transition-state theory on HSE06-D3(BJ)//r2SCAN+rVV10 predicts that the reaction O-H* + HfCp(NMe2)3 → O-Hf(C5H5)(NMe2)2* + HNMe2 (HfCp(NMe2)3 = (cyclopentadienyl)tris(dimethylamido)hafnium) at a full inhibitor layer of 2,2,6,6-tetramethyl-3,5-heptanedione (enol) (bound by Hthd + OH* → C11H19O2* + H2O; 1.7 per nm²), less one molecule per cell, on amorphous HfO2 with 6.7 OH/nm² (1.19 nm² supercell, gas pressure 10 Pa) (remark: not checked against measurements; one patch of a glass that a learned potential made; with estimated vibrations) has an Arrhenius E_a of the reaction from the adsorbed state at 250 °C of 0.21 eV, a log10 of the forward rate constant from the adsorbed state (s⁻¹) at 250 °C of 9.0, a log10 of the backward rate constant (s⁻¹) at 250 °C of 10.5 and a log10 of the reaction probability per surface collision at 250 °C of 0.0.
transition-state theory on r2SCAN+rVV10 predicts that the reaction Ru(EtCp)2 → C14H17Ru* + H* (by C-H scission; Ru(EtCp)2 = bis(ethylcyclopentadienyl)ruthenium) at a full inhibitor layer of butylamine (bound by BuNH2 → C4H10N* + ½ H2; 6.1 per nm²) on bare Cu(111) (1.48 nm² cell, gas at 10 Pa) (remark: not checked against measurements; a surface atom is drawn up, over an unknown barrier; an inhibitor lifts off the surface, over an unknown barrier; from a constrained structure, not a true saddle; includes a rearrangement of the surface; with estimated vibrations) has an Arrhenius E_a of the reaction from the adsorbed state at 250 °C of 3.16 eV, a log10(ν / s⁻¹) of the reaction out of the adsorbed state at 250 °C of 13.9, a log10 of the forward rate constant from the adsorbed state (s⁻¹) at 250 °C of -16.5 and a log10 of the reaction probability per surface collision at 250 °C of -31.9.
transition-state theory on HSE06-D3(BJ)//r2SCAN+rVV10 predicts that the reaction N-H* + Mo(NtBu)2(NMe2)2 → N-Mo(NtBu)2(NMe2)* + HNMe2 (Mo(NtBu)2(NMe2)2 = bis(tert-butylimido)bis(dimethylamido)molybdenum) at a full inhibitor layer of acetylacetone (enol) (bound by Hacac + NH2* → C5H7O2* + NH3; 3.4 per nm²), less one molecule per cell, on non-crystalline Si3N4 with 4.3 surface NH2 and 4.3 surface NH per square nanometer (1.16 nm² supercell, gas pressure 10 Pa) (remark: not checked against measurements; crowded by its periodic images; from a constrained structure, not a true saddle; its edge-sharing tetrahedra may be unusually reactive; one patch of a glass that a learned potential made; the slab has a lower form; with estimated vibrations) has an Arrhenius E_a of the reaction from the adsorbed state at 250 °C of 3.43 eV and a log10 of the forward rate constant from the adsorbed state (s⁻¹) at 250 °C of -22.4.
transition-state theory on HSE06-D3(BJ)//r2SCAN+rVV10 gives the reaction O-H* + SiPh(OMe)3 → O-SiPh(OMe)2* + MeOH (SiPh(OMe)3 = trimethoxy(phenyl)silane) on amorphous Al2O3 with 7.2 OH/nm² (2.22 nm² supercell, gas pressure 10 Pa) (remark: r2SCAN+rVV10 missed its lab check on sticking probabilities; a higher saddle may lie on the way; a lower path may exist; an unconfirmed saddle; one patch of a glass that a learned potential made; the saddle may be that of another motion; the slab has a lower form; with estimated vibrations) an Arrhenius E_a of the reaction from the adsorbed state at 250 °C of 0.28 eV, a log10 of the forward rate constant from the adsorbed state (s⁻¹) at 250 °C of 10.4, a log10 of the backward rate constant (s⁻¹) at 250 °C of 9.0 and a log10 of the reaction probability per surface collision at 250 °C of 0.0.
transition-state theory on r2SCAN+rVV10 predicts that the reaction [C4H10O3P]* + Mo(CO)6 → [C4H10O3P]Mo(CO)5* + CO at a full inhibitor layer of butylphosphonic acid (bound by BuPO3H2 → PC4H10O3* + ½ H2; 5.9 per nm²) on clean molybdenum (110) surface (1.54 nm² supercell, gas pressure 10 Pa) (remark: not checked against measurements; from a constrained structure, not a true saddle; with estimated vibrations) has an Arrhenius E_a of the reaction from the adsorbed state at 250 °C of 6.15 eV, a log10(ν / s⁻¹) of the reaction out of the adsorbed state at 250 °C of 9.0, a log10 of the forward rate constant from the adsorbed state (s⁻¹) at 250 °C of -50.3 and a log10 of the reaction probability per surface collision at 250 °C of -64.2.
transition-state theory on r2SCAN+rVV10 predicts that the reaction O-H* + SiMe3(NMe2) → O-SiMe3* + HNMe2 (SiMe3(NMe2) = (dimethylamino)trimethylsilane) on OH/H-terminated Si(100)-(2×1) (one of each per dimer, all OH on the same side of the dimer row) (1.18 nm² supercell, gas pressure 10 Pa) (remark: this method missed its lab check on sticking probabilities) has an Arrhenius E_a of the reaction from the adsorbed state at 250 °C of 0.62 eV, a log10(ν / s⁻¹) of the reaction out of the adsorbed state at 250 °C of 11.4, a log10 of the forward rate constant from the adsorbed state (s⁻¹) at 250 °C of 5.5, a log10 of the backward rate constant (s⁻¹) at 250 °C of -0.3 and a log10 of the reaction probability per surface collision at 250 °C of -5.5.
transition-state theory on r2SCAN+rVV10 predicts that the reaction O-H* + SiMe2(tBu)(NMe2) → O-SiMe2(tBu)* + HNMe2 (SiMe2(tBu)(NMe2) = (tert-butyl)(dimethylamino)dimethylsilane) on SiOCH, modeled as methylated amorphous SiO2 with 2.8 Si-CH3 and 1.4 OH per nm² (1.45 nm² supercell, gas pressure 10 Pa) (remark: this method missed its lab check on sticking probabilities; one patch of a glass that a learned potential made; the slab may have a lower form) has an Arrhenius E_a of the reaction from the adsorbed state at 250 °C of 0.66 eV, a log10(ν / s⁻¹) of the reaction out of the adsorbed state at 250 °C of 11.5, a log10 of the forward rate constant from the adsorbed state (s⁻¹) at 250 °C of 5.1, a log10 of the backward rate constant (s⁻¹) at 250 °C of -1.8 and a log10 of the reaction probability per surface collision at 250 °C of -6.7.
transition-state theory on r2SCAN+rVV10 gives the reaction Ru(EtCp)2 → C14H17Ru* + H* (by C-H scission; Ru(EtCp)2 = bis(ethylcyclopentadienyl)ruthenium) at a full inhibitor layer of 2,2,6,6-tetramethyl-3,5-heptanedione (enol) (bound by Hthd → C11H19O2* + ½ H2; 1.9 per nm²), less one molecule per cell, on bare Ru(0001) (1.57 nm² cell, gas at 10 Pa) (remark: not checked against measurements; the inhibitors move aside, over an unknown barrier; with estimated vibrations) an Arrhenius E_a of the reaction from the adsorbed state at 250 °C of 0.85 eV, a log10(ν / s⁻¹) of the reaction out of the adsorbed state at 250 °C of 13.1, a log10 of the forward rate constant from the adsorbed state (s⁻¹) at 250 °C of 4.9, a log10 of the backward rate constant (s⁻¹) at 250 °C of 6.3 and a log10 of the reaction probability per surface collision at 250 °C of 0.0.